low-density amorphous structure of InGaZnO<sub>4</sub> at 5.24 grams per cubic centimetre, O atom (bonded to 1 Ga and 2 Zn; 2.99 Å from the defect) at an O vacancy holding one H (charge +1; as H on metal; the missing O was bonded to 2 Ga and 1 Zn; nearest metals Ga at 1.7 Å, Ga at 1.8 Å, Zn at 3.4 Å, Ga at 3.9 Å and In at 3.9 Å) by DFT-r2SCAN (remark: not checked against measurements; a learned potential made the glass; without the cell's charged background, about 0.2 eV higher per unit of positive charge; with the core hole its sign may differ) → initial-state O 1s binding-energy shift (relative to its element's mean in the defect-free film) -0.20 eV, initial-state O 1s binding-energy shift (relative to the same atom without the defect) -0.06 eV